DFT results

At the r²SCAN+rVV10 level, hydroxylated wurtzite ZnO(0001), with 5.6 bridging OH per nm², after adsorbing 1.8 HCl per nm² (1.08 nm² cell) (remark: a rebuilt layer, which a real surface needn't reach; the polar slab has an unscreened field) shows an initial mean Bader charge of surface O later bonded to 1 added H of -1.25 e, a Q_Bader (mean, after modification) of surface O bonded to 1 added H of -1.25 e, a ⟨d(O–Zn)⟩ of the intact back bonds before modification for surface O bonded to 1 of the added H atoms of 2.143 Å and an avg. O-Zn back bond length, modified surface, intact bonds, surface O with 1 added H of 2.036 Å.

At the RPBE//r²SCAN+rVV10 level, the reaction CH(CH3)2* → H* + C3H6(g) (β-hydride elimination; the group's β H atom goes to a surface Si atom that is two bonds from its site) at the two atoms of one dimer (Si-CH(CH3)2 and Si-H) on otherwise clean Si(001)-2×1 (2.36 nm² cell) (remark: not checked against measurements; a state with two lone dangling bonds may have a lower, spin-polarized form) shows an energy of reaction to the separated products of 1.23 eV, an energy change of reaction up to the adsorbed products of 1.08 eV and an energy required to desorb the gaseous product of 0.14 eV.

According to r²SCAN+rVV10 on rescaled rev-vdW-DF2 geometries, Pt in place of one Ru atom 4.2 Å below the Al/Ru-terminated RuAl(110) surface (remark: the same calculation in rev-vdW-DF2 missed its lab check on pure metals; the slab may have a lower magnetic state) has an E_f(Pt_Ru) with respect to solid Pt and Ru of -1.46 eV.

At the transition-state theory on r²SCAN+rVV10 level, the reaction C6H13S* + H* → HexSH at a full inhibitor layer of hexanethiol (bound by HexSH + OH* → C6H13S* + H2O; 4.5 per nm²) on amorphous Al2O3 with 7.2 OH per nm² (1.11 nm² cell) (remark: this method missed its lab check on layers' densities and losses; one patch of a glass that a learned potential made; the slab has a lower form) shows a log10 of the site-normalized net reaction rate in s⁻¹ at 150 °C, with competing channels neglected of 0.8, a log10 of the site-normalized net reaction rate in s⁻¹ at 250 °C, with competing channels neglected of 4.0, a log10 of the site-normalized net reaction rate in s⁻¹ at 350 °C, with competing channels neglected of 5.6 and a log10 of the site-normalized net reaction rate in s⁻¹ at 450 °C, with competing channels neglected of 6.7.

According to scalar-relativistic PBE0, an isolated pair of neutral Fe and Ge atoms (lowest electronic state found, head-on collision, by centre-of-mass energy) (remark: not checked against measurements) has an internuclear separation at closest approach for E = 1000 eV of 0.541 Å and an internuclear separation at closest approach for E = 3000 eV of 0.3836 Å.

At the rev-vdW-DF2 level, an ordered monolayer of the thiol C11H24S (R-SH → RS* + ½ H2, R = undecyl) on clean silver (111) surface (4.63 molecules per square nanometre, with 1 in the computational cell) (remark: not checked against measurements; without the metal adatoms that real thiolates bind) shows a ΔE_rxn per molecule (vs uncoated surface + gas, negative if favourable) of -1.56 eV and an area-normalised energy of reaction between the uncoated substrate and the vapour (negative when exothermic) of -7.2 eV/nm².

At the rev-vdW-DF2//r²SCAN+rVV10 level, the reaction C6H11O* + H2 → C6H12O + H* at a full inhibitor layer of 3-hexyne (bound by hexyne + H* → C6H11*; 3.0 per nm²) on hydroxylated monoclinic ZrO2(-111) with 4.5 bridging OH nm⁻² (1.33 nm² supercell) (remark: r2SCAN+rVV10 missed its lab check on layers' densities and losses; a higher saddle may lie on the way) shows a ΔE‡ (from the adsorbed state) of 1.25 eV and an energy of the transition state with respect to the separated reactants of 1.23 eV.

At the r²SCAN+rVV10 level, a free-standing (110) film of 8 cation layers cut from tetragonal (P42/nmc) HfO2 (indexed on a 3.6 × 3.6 × 5.2 Å cell, with 2 × (O replaced by 2 F) on each face per 26 Å² cell) (remark: not checked against measurements; it may have no barrier to the lower form; only metastable) shows an average nearest-neighbour bond length in cation plane 7 starting from the higher-vacuum-level face of 2.127 Å and an average nearest-neighbour bond length in cation plane 8 starting from the higher-vacuum-level face of 2.085 Å.

At the r2SCAN meta-GGA level, an In atom (bonded to 6 O; 3.99 Å from the defect) at an O vacancy holding two H (charge 0; as two H on metals; the missing O was bonded to 3 In and 1 Zn; nearest metals In at 2.1 Å, In at 2.3 Å, Zn at 2.3 Å, In at 2.4 Å and Zn at 2.9 Å) in a-InGaZnO4 (remark: such values missed their lab check, which had only other elements; a learned potential made the glass; includes a lasting rearrangement of the glass) shows a ¹¹⁵In NQCC (C_Q) of -194 MHz and a quadrupolar asymmetry parameter ηQ of 0.73.

According to detailed balance with unit sticking on RPBE//rev-vdW-DF2, CO/Al3Ti(110) (Al-terminated) (remark: the same calculation in rev-vdW-DF2 missed its lab check on binding energies) has a common logarithm of the desorption rate coefficient k_des in s⁻¹ at 200 °C of 7.8, a common logarithm of the desorption rate coefficient k_des in s⁻¹ at 300 °C of 9.1 and a common logarithm of the desorption rate coefficient k_des in s⁻¹ at 400 °C of 10.0.

According to rev-vdW-DF2, an adlayer of atomic Si on Mo/Si-terminated tetragonal MoSi2(110) (surface cell area 1.25 nm²) has a Φ at 0.8 adsorbates per nm² of 4.61 eV, an adsorbate Bader charge, averaged over the adlayer, at 0.8 adsorbates/nm² of 0.07 e, a Φ at 2.4 adsorbates per nm² of 4.75 eV, an adsorbate Bader charge, averaged over the adlayer, at 2.4 adsorbates/nm² of -0.01 e, a Φ at 11.2 adsorbates per nm² of 4.64 eV and an adsorbate Bader charge, averaged over the adlayer, at 11.2 adsorbates/nm² of -0.02 e.

At the GGA-PBEsol level, zincblende ZnO with 66.7% Mg cation substitution (fully relaxed, single Mg32Zn16O48 SQS) (remark: not checked against measurements) shows a total energy difference with respect to the wurtzite phase of 42.2 meV per formula unit.

According to ωB97M-V/SMD//B3LYP-D4 with no outer waters, aqueous-phase [Al(C6H4NO2)(H2O)4]2+ (octahedral, singlet, ligand bound by 1 carboxyl O and 1 ring N; ligand, in any protonation state: picolinate) has an Al–O(carboxyl) Wiberg bond index of 0.43, an Al-N(ring) bond order (Wiberg) of 0.38, a smallest WBI between Al and a coordinated water molecule of 0.36 and a max Wiberg BO for Al–aqua bonds of 0.38.

According to HSE06 on r²SCAN+rVV10 geometries, polar orthorhombic (Pca21) HfO2 with Mg on 3.12% of the cation sites and compensating vacancies on 1.56% of the O sites ((111) film at -1% biaxial strain, one quasi-random Hf31MgO63 cell, uniform polarization reversal with the polar and spacer layers swapping roles) (remark: not checked against measurements; may be too low, as this method's own top may lie elsewhere; another path to the same state is lower) has a polarization switching barrier of 57.6 meV per formula unit.

At the r2SCAN meta-GGA level, wurtzite-type AlN containing Si at 6.25% of cation sites and charge-balancing cation vacancies at 2.08% of cation sites ((0001) thin film under -3% biaxial strain, one quasirandom Al44Si3N48 supercell, monodomain state) (remark: the same calculation in r2SCAN+rVV10 missed its lab check) shows an effective thin-film piezoelectric coefficient d33,f (substrate-clamped, along the surface normal) of 2.16 pm/V.

According to PBEsol on rescaled r²SCAN geometries, a freestanding [110]-oriented nanowire, 1.99 nm in diameter, of Cu (Fm-3m) (69 atoms/cell) (remark: this method missed its lab check on elements' work functions) has a WF of 4.68 eV.

At the PBE0-D3(BJ)/SMD//B3LYP-D4 with no outer waters level, the aqueous conversion of [Cu(C6H5N3)(H2O)2]⁺ (distorted T-shaped, singlet, ligand bound by 1 ring N, protonated at ring N) to [Cu(C6H5N3)(H2O)]⁺ (linear, singlet, ligand bound by 1 ring N, protonated at ring N) (balanced by liquid water; ligand, in any protonation state: benzotriazole) (remark: not checked against measurements) shows a change in standard Gibbs free energy at 25 °C of 0.8 kJ mol⁻¹.

According to r²SCAN+rVV10, a neutral In atom on Si's site in clean Si(001)-2×1 at an in-plane strain of −1.5% (2.29 nm² surface cell) (remark: includes a rearrangement of the surface) has a mean length of the In atom's bonds to the host (in the fourth atomic layer (under a dimer row)) of 2.60 Å.

At the RPBE + transition-state theory with r²SCAN vibrations level, CoSi2 (Fm-3m) (at stoichiometry) (remark: the same calculation in r2SCAN missed its lab check on diffusion in compounds; the vibrations may not be converged with the k-points; a lower path may exist) shows a lg D of Si at 100 °C, mass-transport diffusivity rather than tracer diffusivity, D in cm² s⁻¹ of -47.9, a lg D of Si at 300 °C, mass-transport diffusivity rather than tracer diffusivity, D in cm² s⁻¹ of -32.3 and a lg D of Si at 400 °C, mass-transport diffusivity rather than tracer diffusivity, D in cm² s⁻¹ of -27.8.

According to G0W0@r²SCAN + r²SCAN relaxation energies, Si_F in sellaite (MgF2) (remark: a charge may not be stable; an unsure finite-size correction; the host's gap may be too narrow; not converged with the cell's size; not checked against measurements) has a (2-/3-) triple acceptor level above the valence band of 11.43 eV.

At the scalar-relativistic PBE0 level, a system of two uncharged Sn atoms in free space (lowest-energy state found, with respect to the isolated atoms) (remark: not checked against measurements) shows an interatomic potential at 2.4 Å of -1.818 eV.

According to r²SCAN+rVV10, the reaction PH3(g) + H* → PH2* + H2(g) (exchange with a surface group; the two bonds swap partners) at a surface Ge atom on H-covered Ge(111) (1.25 nm² cell) has a TS distance between the P and Ge atoms that become bonded of 2.78 Å, a transition-state interatomic distance of the H–H bond made in the reaction of 0.96 Å, a TS bond length of the P–H bond that is cleaved of 1.70 Å, a TS bond length of the Ge–H bond that is cleaved of 1.90 Å and a lower bound on the imaginary frequency of the transition state of 1038 1/cm.

At the ωB97M-V/SMD//B3LYP-D4 level, the cleavage of the Si–Sn bond by aqueous F⁻ in the SiH2(OH)-SnH3 cluster model of SiGeSn (reactants plus 3 explicit H2O, etchant conc. 1 M, direct non-adduct route) (remark: this method missed its lab check; a lower path may exist) shows a gas-phase electronic contribution to ΔG‡ at 25 °C of -107.4 kJ mol⁻¹, a continuum solvation component of the Gibbs free energy barrier at 25 °C of 85.4 kJ mol⁻¹, a zero-point energy contribution to the Gibbs free energy of activation at 25 °C of 13.1 kJ mol⁻¹, a thermal correction to ΔH‡ at 25 °C (ZPE not included) of -4.3 kJ mol⁻¹ and a -TΔS term in the Gibbs free energy barrier at 25 °C of 61.7 kJ mol⁻¹.

At the B2GP-PLYP-D3(BJ)//ωB97X-D3(BJ) level, the reaction ScCl3(PH3)(g) + e⁻ → ScCl2(PH3)⁺(g) + Cl⁻(g) + e⁻ (remark: not checked against measurements) shows a thermochemical onset at 0 K of 8.06 eV.